HSE06 run on ScInN2 [R-3m], neutral In-on-Sc antisite, under +1.6% of biaxial strain in the (0001) plane ({111} on the underlying cubic axes), 28-atom cell finished: computed widest band gap in the vicinity of the Fermi level = 2.914 eV, computed highest occupied to lowest unoccupied eigenvalue gap = 2.914 eV